HSEsol predicts that rock-salt ZnO (under uniaxial strain of -1% in the [111] direction) has an electron effective mass of 0.22 electron masses. Experimentally, unstrained ZnO (wurtzite, P63mc) has an electron mass of 0.27 m_e.